[r2SCAN+SOC] Cu3VSe2S2 in Cmm2: valence-band spin-splitting energy = 0.00 meV, valence-band spin-splitting strength αv = 0.11 eV Å, conduction-electron spin splitting = 0.00 meV
[r2SCAN+SOC] Ca1 Cs2 H4 in I4/mmm, tetragonal: valence-band spin-splitting energy = 0.00 meV, valence-band spin-splitting strength αv = 0.00 eV Å, conduction-electron spin splitting = 0.00 meV, conduction band spin splitting parameter αc = 0.00 eV Å